Simulation summary

crystal	system	functional	remark	Mg 2p ΔBE (initial state, defective minus perfect crystal, 3-atom average at 1.9 Å from the defect center) [eV]	Mg 2p ΔBE (initial state, defective minus perfect crystal, 3-atom average at 2.7 Å from the defect center) [eV]	initial-state Mg 2p BE shift vs. pristine bulk (one atom, 2.9 Å from defect center) [eV]
MgO	oxygen interstitial, charge 0	r2SCAN	such values missed their lab check, which had only other elements	-0.13	-0.13	-0.03